Computed values

Compound, Space group, System, Functional, Remark, Result
sinoite (Si₂N₂O), -, "Ni at the Si position (Ni_Si), charge -1, spin 3/2, about C1 symmetry, nucleus: Ni with 1 O at 1.78 Å and 3 N at 1.87 to 1.88 Å, part of the defect and with the most spin", PBEsol on HSE06 geometries, not checked against measurements, NQCC of ⁶¹Ni 22.7 MHz
anatase TiO₂, "I4₁/amd, tetragonal", "Ni at the Ti position (Ni_Ti), charge -1, spin 1/2, about D2d symmetry, nucleus: Ni with 6 O at 1.85 to 1.99 Å, part of the defect and with the most spin", r2SCAN on HSE06 geometries, not checked against measurements, NQCC of ⁶¹Ni 28.2 MHz
tetragonal TiSrO₃, "I4/mcm, tetragonal", "Ni at the Ti position (Ni_Ti), charge -1, spin 1/2, about C1 symmetry, nucleus: Ni with 6 O at 1.90 to 2.06 Å, part of the defect and with the most spin", HSE06, not checked against measurements; some of the distortion may be the host's own, NQCC of ⁶¹Ni -44.3 MHz; η_Q 0.06
zinc-blende SiGe, F-43m, "Ni on Si's site, an ordered alloy, charge -2, spin 1, about C3v symmetry, nucleus: Ni with 4 Ge at 2.33 Å, part of the defect and with the most spin", HSE06, not checked against measurements, NQCC of ⁶¹Ni -38.6 MHz; η_Q 0.00